3C-SiC (space group F-43m) doped with 1.5×10²¹ cm⁻³ Zn occupying 3.12% of the C sites, neutral dopants in a periodic supercell, undoped r2SCAN lattice parameters, without SOC / LAK on r²SCAN geometries (remark: not checked against measurements; the valence band edge is ill-defined) / calculated mean energy of the second-lowest majority-spin impurity band in the gap (above the valence band edge) 1.30 eV / calculated bottom of the second-lowest majority-spin impurity band in the gap (above the valence band edge) 1.18 eV / calculated top of the second-lowest majority-spin impurity band in the gap (above the valence band edge) 1.49 eV / filling of the second-lowest majority-spin impurity band in the gap 100 % / share on Zn of the second-lowest majority-spin impurity band in the gap 28 % / share on Zn's neighbors of the second-lowest majority-spin impurity band in the gap 27 %